Relaxed structures from a DFT study of Cu substituting for Al at the coincidence interface of Al3Sc(111) with N-terminated WC-type TaN(0001)

They can include metastable forms and reference structures, such as a clean host or a free molecule. Learned potentials proposed many of the starting structures, and made any amorphous part.

A periodic cell (Al53CuN48Sc18Ta36), relaxed in r2SCAN with the first 36 atoms held:
156
Lattice="8.6688 5.0049 0 -8.6688 5.0049 0 -2.8896 1.6683 22.9648" pbc="T T T"
Ta -2.89 1.668 19.296
Ta -7.229 4.173 19.303
Ta -4.33 4.173 19.303
Ta -1.45 4.173 19.303
Ta 1.45 4.173 19.303
Ta -8.669 6.667 19.303
Ta -5.779 6.673 19.296
Ta -2.89 6.667 19.303
Ta 0 6.673 19.296
Ta 2.89 6.667 19.303
Ta -4.339 9.178 19.303
Ta -1.44 9.178 19.303
N -5.779 3.336 20.667
N -2.89 3.285 20.737
N 0 3.336 20.667
N -10.158 5.864 20.737
N -7.18 5.864 20.737
N -4.378 5.864 20.737
N -1.401 5.864 20.737
N 1.401 5.864 20.737
N 4.379 5.864 20.737
N -5.779 8.29 20.737
N -2.89 8.341 20.667
N 0 8.29 20.737
Al -4.363 2.518 21.874
Al -1.417 2.518 21.874
Al -5.779 4.972 21.874
Al 0 4.972 21.874
Al -7.252 7.523 21.874
Al -4.307 7.523 21.874
Al -1.473 7.523 21.874
Al 1.473 7.523 21.874
Al -2.89 9.977 21.874
Sc -8.669 5.004 22.115
Sc -2.89 5.004 22.115
Sc 2.89 5.004 22.115
Sc -2.889 1.667 1.321
Sc -5.78 6.671 1.319
Sc -0.001 6.669 1.322
Al 0.002 1.637 1.432
Al -4.314 4.182 1.438
Al -1.469 4.184 1.435
Al 1.469 4.183 1.434
Al 4.313 4.184 1.432
Al -2.889 6.644 1.434
Al 2.891 6.648 1.435
Al -1.425 9.184 1.437
Al 1.421 9.186 1.432
Al -4.32 2.498 3.779
Al -1.453 2.498 3.773
Al 1.457 2.494 3.763
Al -5.777 5.01 3.771
Sc -2.886 5 3.787
Al 0 5.014 3.776
Sc 2.89 5.005 3.777
Al 5.78 5.011 3.77
Al -4.338 7.501 3.768
Al -1.435 7.496 3.78
Al 1.439 7.503 3.767
Sc -0.001 10.008 3.777
Al -1.455 0.845 6.138
Sc 0.012 3.329 6.143
Al 2.886 3.33 6.132
Al -7.222 5.842 6.133
Al -4.346 5.844 6.127
Al 1.428 5.839 6.138
Al 4.346 5.847 6.132
Al -0.003 8.324 6.128
Sc -5.776 3.338 6.171
Al -2.86 3.358 6.194
Al -1.45 5.801 6.194
Sc -2.89 8.338 6.171
Al -0.04 1.76 8.534
Al 4.345 4.148 8.519
Al -7.199 4.173 8.52
Al -4.302 4.167 8.512
Al 1.347 4.16 8.531
Al -2.871 6.649 8.514
Sc -5.784 6.676 8.5
Sc 0.004 6.694 8.51
Al 2.883 6.693 8.52
Sc 5.763 6.66 8.51
Al -1.464 9.172 8.519
Cu -1.448 4.173 8.579
Sc -8.669 5.011 10.761
Sc -2.883 5.002 10.792
Sc 2.886 5.004 10.761
Al -1.484 2.476 10.893
Al 1.489 2.479 10.923
Al -5.783 5.058 10.913
Al 0.004 5.053 10.894
Al 5.779 5.061 10.92
Al -4.383 7.486 10.911
Al -1.394 7.484 10.916
Al 1.396 7.481 10.919
Al 4.381 7.477 10.916
N -5.777 3.338 12.001
N -0.002 3.339 12.002
N -2.889 8.341 12.001
N -2.886 3.302 12.103
N -10.141 5.857 12.107
N -7.195 5.857 12.107
N -4.362 5.856 12.1
N -1.411 5.855 12.103
N 1.416 5.856 12.107
N 4.363 5.855 12.11
N -5.78 8.31 12.108
N 0.001 8.311 12.111
Ta -2.889 1.669 13.518
Ta -7.226 4.173 13.496
Ta -4.332 4.172 13.496
Ta -1.445 4.171 13.496
Ta 1.446 4.173 13.496
Ta -8.669 6.671 13.496
Ta -5.778 6.673 13.517
Ta -2.889 6.671 13.496
Ta 0.001 6.673 13.518
Ta 2.89 6.67 13.496
Ta -4.337 9.177 13.496
Ta -1.442 9.178 13.496
N -5.779 3.336 14.948
N 0 3.337 14.948
N -2.889 8.342 14.948
N -2.889 3.342 14.956
N -10.109 5.836 14.956
N -7.228 5.837 14.956
N -4.329 5.836 14.956
N -1.449 5.836 14.956
N 1.45 5.837 14.956
N 4.33 5.836 14.957
N -5.779 8.347 14.956
N 0 8.347 14.957
Ta -2.89 1.668 16.405
Ta -7.224 4.17 16.4
Ta -4.335 4.17 16.4
Ta -1.444 4.17 16.4
Ta 1.445 4.17 16.4
Ta -8.669 6.673 16.4
Ta -5.779 6.673 16.404
Ta -2.889 6.673 16.4
Ta 0 6.673 16.405
Ta 2.89 6.673 16.4
Ta -4.334 9.175 16.4
Ta -1.445 9.175 16.4
N -5.779 3.336 17.845
N -2.889 3.34 17.85
N 0 3.336 17.845
N -10.111 5.837 17.85
N -7.227 5.837 17.85
N -4.332 5.837 17.849
N -1.447 5.837 17.85
N 1.448 5.837 17.85
N 4.332 5.837 17.85
N -5.779 8.344 17.85
N -2.889 8.341 17.845
N 0 8.344 17.85

A periodic cell (Al53CuN48Sc18Ta36), relaxed in r2SCAN with the first 36 atoms held:
156
Lattice="8.6688 5.0049 0 -8.6688 5.0049 0 -2.8896 1.6683 22.9648" pbc="T T T"
Ta -2.89 1.668 19.296
Ta -7.229 4.173 19.303
Ta -4.33 4.173 19.303
Ta -1.45 4.173 19.303
Ta 1.45 4.173 19.303
Ta -8.669 6.667 19.303
Ta -5.779 6.673 19.296
Ta -2.89 6.667 19.303
Ta 0 6.673 19.296
Ta 2.89 6.667 19.303
Ta -4.339 9.178 19.303
Ta -1.44 9.178 19.303
N -5.779 3.336 20.667
N -2.89 3.285 20.737
N 0 3.336 20.667
N -10.158 5.864 20.737
N -7.18 5.864 20.737
N -4.378 5.864 20.737
N -1.401 5.864 20.737
N 1.401 5.864 20.737
N 4.379 5.864 20.737
N -5.779 8.29 20.737
N -2.89 8.341 20.667
N 0 8.29 20.737
Al -4.363 2.518 21.874
Al -1.417 2.518 21.874
Al -5.779 4.972 21.874
Al 0 4.972 21.874
Al -7.252 7.523 21.874
Al -4.307 7.523 21.874
Al -1.473 7.523 21.874
Al 1.473 7.523 21.874
Al -2.89 9.977 21.874
Sc -8.669 5.004 22.115
Sc -2.89 5.004 22.115
Sc 2.89 5.004 22.115
Sc -5.779 6.671 1.314
Sc 0.001 6.67 1.319
Sc 5.781 6.67 1.319
Al 0.002 1.638 1.428
Al -7.246 4.183 1.429
Al -4.312 4.181 1.431
Al -1.469 4.184 1.425
Al 1.47 4.183 1.429
Al 4.312 4.183 1.428
Al -2.888 6.645 1.429
Al 2.892 6.645 1.429
Al -1.422 9.186 1.431
Al -1.449 2.494 3.756
Al 1.461 2.493 3.759
Al -5.774 5.01 3.76
Sc -2.884 5 3.766
Al 0.004 5.013 3.758
Sc 2.892 5.002 3.771
Al 5.782 5.009 3.766
Al -4.337 7.499 3.758
Al -1.434 7.501 3.765
Al 1.442 7.502 3.763
Al 4.345 7.499 3.765
Sc 0.003 10.006 3.772
Al -1.445 0.834 6.126
Al -2.889 3.326 6.126
Sc -0.004 3.338 6.133
Al 2.893 3.324 6.121
Al -7.212 5.84 6.122
Al -4.335 5.838 6.109
Al -1.437 5.841 6.127
Al 1.443 5.837 6.125
Al 4.342 5.833 6.135
Al 0.007 8.334 6.133
Sc -2.884 8.339 6.163
Sc 2.894 8.336 6.163
Sc -2.876 1.665 8.503
Al 0.02 1.68 8.474
Al -4.335 4.145 8.505
Al 1.442 4.142 8.474
Al -1.419 4.154 8.518
Al 4.359 4.157 8.523
Sc -5.731 6.646 8.465
Al -2.869 6.684 8.507
Sc 0.009 6.661 8.504
Al 2.896 6.668 8.53
Al -1.437 9.171 8.528
Al 1.467 9.161 8.521
Cu 1.377 2.537 10.461
Sc 2.866 4.942 10.813
Sc -2.911 5.018 10.771
Sc -8.627 5.056 10.813
Al -1.464 2.513 10.947
Al -0.019 5.017 10.95
Al 5.787 5.062 10.931
Al -1.392 7.49 10.931
Al 1.4 7.471 10.929
Al 4.376 7.47 10.931
Al -5.813 5.086 10.96
Al -4.422 7.497 10.957
N -2.879 8.347 11.997
N 2.891 8.331 11.996
N -2.903 3.31 12.106
N -0.058 3.371 12.059
N 1.411 5.849 12.102
N -10.139 5.865 12.102
N -4.373 5.862 12.11
N -1.428 5.865 12.105
N 4.362 5.854 12.1
N 0.001 8.311 12.101
N -7.185 5.807 12.155
N -5.73 8.325 12.158
Ta -2.888 1.672 13.521
Ta -4.338 4.172 13.502
Ta -1.46 4.18 13.506
Ta 1.446 4.158 13.479
Ta -8.657 6.679 13.478
Ta -5.787 6.679 13.512
Ta -2.892 6.676 13.502
Ta -0.002 6.671 13.521
Ta 2.889 6.665 13.501
Ta -4.324 9.183 13.51
Ta -1.438 9.181 13.501
Ta 1.443 9.164 13.509
N -0.002 3.338 14.946
N -2.894 3.341 14.964
N -10.106 5.84 14.958
N -7.23 5.834 14.959
N -4.332 5.838 14.963
N -1.45 5.841 14.964
N 1.448 5.832 14.958
N 4.33 5.84 14.965
N -5.778 8.349 14.959
N -2.885 8.342 14.958
N -0.003 8.345 14.965
N 2.891 8.338 14.958
Ta -2.889 1.669 16.406
Ta -4.336 4.171 16.403
Ta -1.445 4.171 16.402
Ta 1.444 4.17 16.397
Ta -8.669 6.674 16.396
Ta -5.78 6.674 16.404
Ta -2.89 6.674 16.403
Ta 0 6.672 16.406
Ta 2.889 6.673 16.402
Ta -4.333 9.176 16.404
Ta -1.445 9.177 16.402
Ta 1.445 9.175 16.404
N -5.779 3.336 17.848
N 0 3.336 17.846
N -2.889 8.342 17.848
N -2.89 3.34 17.852
N -10.11 5.838 17.852
N -7.227 5.838 17.852
N -4.333 5.837 17.852
N -1.448 5.838 17.853
N 1.447 5.836 17.852
N 4.332 5.838 17.853
N -5.78 8.345 17.852
N 0 8.344 17.853

A slab (Al53CuN48Sc18Ta36), relaxed in r2SCAN with the first 36 atoms held:
156
Lattice="8.6688 5.0049 0 -8.6688 5.0049 0 0 0 34.59" pbc="T T F"
Ta 0 1.662 13.432
Ta -7.229 4.173 13.432
Ta -4.33 4.173 13.432
Ta -1.45 4.173 13.432
Ta 1.45 4.173 13.432
Ta 4.33 4.173 13.432
Ta 7.229 4.173 13.432
Ta -5.779 6.672 13.426
Ta -2.89 6.667 13.432
Ta 0 6.672 13.426
Ta 2.89 6.667 13.432
Ta 5.779 6.672 13.426
N -5.779 3.336 14.796
N 0 3.336 14.796
N 5.779 3.336 14.796
N -1.489 0.859 14.867
N 1.489 0.859 14.867
N -2.89 3.285 14.867
N 2.89 3.285 14.867
N -4.378 5.864 14.867
N -1.401 5.864 14.867
N 1.401 5.864 14.867
N 4.379 5.864 14.867
N 0 8.29 14.867
Al -4.363 2.518 16.003
Al -1.417 2.518 16.003
Al 1.417 2.518 16.003
Al 4.362 2.518 16.003
Al -5.779 4.972 16.003
Al 0 4.972 16.003
Al 5.779 4.972 16.003
Al -1.473 7.523 16.003
Al 1.473 7.523 16.003
Sc 0 -0.001 16.244
Sc -2.89 5.004 16.244
Sc 2.89 5.004 16.244
N -1.448 0.842 6.499
N 1.441 0.842 6.499
N -5.783 3.344 6.499
N -2.893 3.344 6.499
N -0.003 3.344 6.499
N 2.886 3.344 6.499
N 5.776 3.344 6.499
N -4.338 5.847 6.499
N -1.448 5.847 6.499
N 1.441 5.847 6.499
N 4.331 5.847 6.499
N -0.004 8.349 6.499
Ta -2.889 1.667 7.559
Ta 0.001 1.667 7.557
Ta -7.223 4.169 7.557
Ta -4.333 4.169 7.557
Ta -1.444 4.169 7.557
Ta 1.446 4.169 7.557
Ta 4.335 4.169 7.557
Ta -5.778 6.672 7.559
Ta -2.889 6.672 7.557
Ta 0.001 6.672 7.559
Ta 2.891 6.672 7.557
Ta -1.444 9.174 7.557
N -2.889 3.334 9.134
N 0.001 3.334 9.134
N 2.891 3.334 9.134
N -7.223 5.837 9.134
N -4.333 5.837 9.135
N -1.444 5.837 9.135
N 1.446 5.837 9.135
N 4.335 5.837 9.135
N 7.225 5.837 9.135
N -2.889 8.339 9.134
N 0.001 8.339 9.134
N 2.891 8.339 9.134
Ta -2.89 1.668 10.534
Ta 0 1.668 10.534
Ta 2.89 1.667 10.534
Ta -7.224 4.17 10.534
Ta -4.334 4.17 10.534
Ta -1.445 4.17 10.534
Ta 1.445 4.17 10.534
Ta 4.335 4.17 10.534
Ta 7.224 4.17 10.534
Ta -2.889 6.673 10.534
Ta 0 6.672 10.535
Ta 2.89 6.673 10.534
N -1.442 0.832 11.996
N -5.779 3.336 11.99
N -2.889 3.338 11.996
N 0 3.336 11.99
N 2.89 3.338 11.996
N 5.779 3.336 11.99
N -7.226 5.837 11.996
N -4.332 5.837 11.996
N -1.447 5.837 11.996
N 1.448 5.837 11.996
N 4.332 5.837 11.995
N 0 8.343 11.996
Sc 0.002 3.334 18.414
Sc -2.888 8.339 18.417
Sc 2.891 8.339 18.417
Al -1.469 0.848 18.529
Al -2.889 3.299 18.523
Al 2.89 3.302 18.527
Al -7.197 5.854 18.529
Al -4.359 5.854 18.532
Al -1.415 5.855 18.525
Al 1.422 5.854 18.53
Al 4.359 5.851 18.53
Al 0.001 8.309 18.526
Al 0.001 1.676 20.863
Al -7.214 4.169 20.869
Al -4.344 4.167 20.863
Al -1.434 4.164 20.852
Al 1.441 4.167 20.861
Al 4.34 4.162 20.869
Al 7.219 4.17 20.861
Sc -5.776 6.671 20.878
Al -2.892 6.686 20.864
Sc -0.003 6.676 20.868
Al 2.889 6.679 20.861
Sc 5.775 6.674 20.868
Sc 0.003 0.006 23.233
Al -4.345 2.516 23.234
Al -1.445 2.507 23.227
Al 1.429 2.512 23.225
Sc -2.88 5.002 23.2
Al -0.003 5.004 23.228
Sc 2.888 5.003 23.234
Al 5.776 5.001 23.23
Al -1.461 7.511 23.235
Al 1.446 7.513 23.23
Al -5.754 5.026 23.289
Al -4.339 7.476 23.287
Al -1.416 0.84 25.62
Al 2.903 3.329 25.623
Al -2.934 3.44 25.619
Sc -0.019 3.351 25.562
Sc 5.781 3.368 25.576
Al -7.206 5.836 25.624
Cu -4.342 5.845 25.605
Al -1.55 5.832 25.621
Al 1.455 5.816 25.621
Al 4.296 5.83 25.618
Sc 2.866 8.328 25.576
Al -0.009 8.385 25.616
Sc -2.909 1.695 27.886
Sc 2.87 1.684 27.947
Sc -0.029 6.685 27.886
Al -4.323 4.238 27.99
Al -2.934 6.639 27.995
Al -0.022 1.656 28.072
Al -7.274 4.204 28.059
Al -1.472 4.193 28.069
Al 1.45 4.203 28.067
Al 4.286 4.204 28.057
Al 7.23 4.213 28.06
Al 2.861 6.653 28.061

A slab (Al53CuN48Sc18Ta36), relaxed in r2SCAN with the first 36 atoms held:
156
Lattice="8.6688 5.0049 0 -8.6688 5.0049 0 0 0 34.59" pbc="T T F"
Ta 0 1.662 13.432
Ta -7.229 4.173 13.432
Ta -4.33 4.173 13.432
Ta -1.45 4.173 13.432
Ta 1.45 4.173 13.432
Ta 4.33 4.173 13.432
Ta 7.229 4.173 13.432
Ta -5.779 6.672 13.426
Ta -2.89 6.667 13.432
Ta 0 6.672 13.426
Ta 2.89 6.667 13.432
Ta 5.779 6.672 13.426
N -5.779 3.336 14.796
N 0 3.336 14.796
N 5.779 3.336 14.796
N -1.489 0.859 14.867
N 1.489 0.859 14.867
N -2.89 3.285 14.867
N 2.89 3.285 14.867
N -4.378 5.864 14.867
N -1.401 5.864 14.867
N 1.401 5.864 14.867
N 4.379 5.864 14.867
N 0 8.29 14.867
Al -4.363 2.518 16.003
Al -1.417 2.518 16.003
Al 1.417 2.518 16.003
Al 4.362 2.518 16.003
Al -5.779 4.972 16.003
Al 0 4.972 16.003
Al 5.779 4.972 16.003
Al -1.473 7.523 16.003
Al 1.473 7.523 16.003
Sc 0 -0.001 16.244
Sc -2.89 5.004 16.244
Sc 2.89 5.004 16.244
N -1.449 0.842 6.499
N 1.441 0.842 6.499
N -5.783 3.344 6.499
N -2.893 3.344 6.5
N -0.003 3.345 6.499
N 2.886 3.344 6.499
N 5.776 3.344 6.499
N -4.338 5.847 6.5
N -1.448 5.847 6.499
N 1.441 5.847 6.5
N 4.331 5.847 6.5
N -0.004 8.349 6.499
Ta -2.889 1.667 7.559
Ta 0.001 1.667 7.558
Ta -7.223 4.169 7.558
Ta -4.333 4.169 7.557
Ta -1.444 4.17 7.558
Ta 1.446 4.17 7.558
Ta 4.335 4.169 7.557
Ta -5.778 6.672 7.559
Ta -2.889 6.672 7.558
Ta 0.001 6.672 7.559
Ta 2.891 6.672 7.557
Ta -1.444 9.174 7.558
N -2.889 3.335 9.135
N 0.001 3.334 9.134
N 2.891 3.335 9.135
N -7.223 5.837 9.135
N -4.333 5.837 9.135
N -1.444 5.837 9.135
N 1.446 5.837 9.135
N 4.335 5.837 9.135
N 7.225 5.837 9.135
N -2.889 8.339 9.134
N 0.001 8.339 9.135
N 2.891 8.339 9.134
Ta -2.89 1.668 10.535
Ta 0 1.668 10.534
Ta 2.89 1.668 10.535
Ta -7.224 4.17 10.534
Ta -4.334 4.17 10.534
Ta -1.445 4.17 10.534
Ta 1.445 4.17 10.534
Ta 4.335 4.17 10.534
Ta 7.224 4.17 10.534
Ta -2.889 6.673 10.534
Ta 0 6.673 10.535
Ta 2.89 6.673 10.534
N -1.442 0.832 11.996
N -5.779 3.336 11.99
N -2.89 3.338 11.996
N 0 3.336 11.991
N 2.89 3.338 11.996
N 5.779 3.336 11.99
N -7.226 5.837 11.996
N -4.332 5.837 11.995
N -1.447 5.837 11.996
N 1.448 5.837 11.996
N 4.332 5.837 11.995
N 0 8.343 11.996
Sc 0.001 3.334 18.419
Sc 5.779 3.336 18.415
Sc 2.888 8.339 18.415
Al -1.47 0.849 18.529
Al 1.47 0.849 18.527
Al -2.892 3.304 18.524
Al 2.889 3.303 18.524
Al -4.358 5.853 18.531
Al -1.421 5.854 18.528
Al 1.42 5.853 18.529
Al 4.358 5.855 18.528
Al -0.002 8.307 18.525
Sc -2.89 1.671 20.867
Al -0.003 1.677 20.866
Sc 2.885 1.67 20.869
Al -4.343 4.167 20.861
Al -1.443 4.169 20.863
Al 1.436 4.169 20.864
Al 4.337 4.169 20.86
Al 7.216 4.168 20.861
Al -2.891 6.683 20.862
Sc -0.002 6.671 20.868
Al 2.888 6.683 20.863
Al 1.448 9.173 20.861
Al -4.342 2.507 23.227
Al -1.442 2.508 23.237
Al 1.439 2.506 23.243
Al 4.337 2.514 23.223
Al -5.787 4.998 23.225
Sc -2.895 5.01 23.235
Al -0.003 5.002 23.24
Sc 2.888 5.012 23.238
Al 5.777 5.006 23.232
Sc 8.663 5.005 23.237
Al -1.451 7.513 23.227
Al 1.444 7.51 23.229
Al 1.418 0.818 25.622
Sc -0.014 3.346 25.606
Sc 5.773 3.347 25.563
Al -2.911 3.356 25.623
Al 2.891 3.372 25.62
Al -4.328 5.836 25.613
Al -1.469 5.85 25.625
Al 1.466 5.835 25.631
Al 4.305 5.831 25.647
Al 7.24 5.825 25.631
Sc 2.879 8.344 25.563
Al -0.006 8.375 25.644
Cu -1.655 4.296 27.655
Sc -2.874 1.68 27.946
Sc -5.769 6.67 27.907
Sc 0.001 6.659 27.946
Al 0.031 1.588 27.999
Al -4.288 4.198 28.032
Al 1.532 4.189 27.998
Al -2.888 6.626 28.035
Al 4.334 4.182 28.087
Al 2.907 6.66 28.106
Al -1.423 9.172 28.107
Al 1.436 9.175 28.089
